Calculated properties

CuAl(10-10) surface (R-3m) (4.8 Å film) was studied in PET-OMat-S (machine-learned potential), where its surface energy equals 1.06 J/m2. TiGe2O6 (C2) was studied in LDA+U, where its electron effective mass equals 0.90 m_e. TiP-type zirconium monoarsenide(11-20) surface (3.8 Å film) was studied in LDA (remark: doubtful: it includes the strain energy of another functional's geometry), where its surface energy equals 1.38 J/m2. A neutral Bi-on-In antisite (site 1 of 2) in InAlAsBi (Pm) (32-atom cell, from the pure elements) was studied in r2SCAN, where its formation energy equals 1.06 eV.